DFT-HSE06 gives LuNbO<sub>4</sub> (P4/nbm, #125) a formation energy of -3.30 eV/atom.
AM05 gives Tl2PbICl3 (Cm) a hole mass (harmonic mean over directions) of 1.093 m_e.